[MACE-MPA-0 (machine-learned potential)] Mg3ZrIr4 (P4/mmm), neutral Mg-on-Ir antisite, 32-atom supercell, elemental reference states: defect formation enthalpy ΔH_f = 0.82 eV
[MACE-MPA-0 (machine-learned potential)] TiNb5Mo6 (Immm), neutral Nb monovacancy (site 2 of 3), 24-atom supercell, elemental reference states: defect formation enthalpy ΔH_f = 4.24 eV
[PBEsol] Mo9Pt2Ag (P2/m), neutral Ag-on-Pt antisite, 24-atom supercell, elemental reference states: defect formation enthalpy ΔH_f = 1.99 eV
[r2SCAN] Co7Ge (Pmm2), neutral Co monovacancy (site 2 of 5), 32-atom supercell, Ge-rich conditions: defect formation enthalpy ΔH_f = 1.27 eV
[PBEsol] Mn4ZnGaC2 (P-6m2), neutral Ga monovacancy, 32-atom supercell, elemental reference states: defect formation enthalpy ΔH_f = 2.04 eV
[BLYP] cubic double perovskite Sr2GaTaO6, neutral Sr monovacancy, 40-atom supercell, elemental reference states (remark: doubtful: it includes the strain energy of another functional's geometry): defect formation enthalpy ΔH_f = 7.97 eV
[r²SCAN+rVV10] ScTi2Co3 (P4/mmm), neutral Sc monovacancy, 24-atom supercell, elemental reference states (remark: doubtful): defect formation enthalpy ΔH_f = 3.74 eV
[vdW-DF3-opt2] Ba5As2 (P-1), neutral As monovacancy, 28-atom supercell, As-rich conditions (remark: doubtful: it includes the strain energy of another functional's geometry): defect formation enthalpy ΔH_f = 3.23 eV
[r2SCAN] Mo2V2S5Te3 (P3m1), neutral Te vacancy (site 1 of 3), 36-atom cell, from the pure elements (remark: doubtful: it includes the strain energy of another functional's geometry): defect formation enthalpy ΔH_f = 1.50 eV
[r2SCAN] NaBiTi2O6 (P4mm), neutral Ti monovacancy, 40-atom supercell, elemental reference states: defect formation enthalpy ΔH_f = 12.83 eV
[HSE06] Cs3MnO3 (P1), neutral Cs monovacancy (5-fold site), 28-atom supercell, elemental reference states: defect formation enthalpy ΔH_f = 1.20 eV
[PET-MAD-S 1.6 (machine-learned potential)] ordered Ta0.5Nb0.5As1.25P0.75 (Cm), neutral As-on-Ta antisite (next to 4 As, 1 Nb, 4 P and 2 Ta), 36-atom supercell, elemental reference states: defect formation enthalpy ΔH_f = 3.75 eV
[HSE06] Ag3SbTe4 (C2/m), neutral Ag-on-Te antisite (next to 4 Ag and 2 Sb), 24-atom supercell, elemental reference states (remark: doubtful: it includes the strain energy of another functional's geometry): defect formation enthalpy ΔH_f = 0.71 eV
[r2SCAN] IrRh2Al3 (P4/mmm), neutral Ir vacancy, 24-atom cell, from the pure elements: defect formation enthalpy ΔH_f = 2.05 eV
[PBEsol] CdHg4ZnS6 (Cm), neutral Cu interstitial, 36-atom supercell, elemental reference states (remark: doubtful): defect formation enthalpy ΔH_f = 1.31 eV
[PBEsol] CsLiZrF6 (P312), neutral He interstitial, 27-atom supercell, elemental reference states: defect formation enthalpy ΔH_f = 0.08 eV